- grain-boundary diffusion of Hf along the Σ11 (113)[1-10] symmetric tilt boundary of fcc Cu: GGA-PBEsol (remark: the same calculation in r2SCAN missed its lab check) activation energy for migration of the Hf–vacancy pair on Cu sites along [1-10] 1.29 eV, activation energy for migration of the Hf–vacancy pair on Cu sites along [33-2] 1.56 eV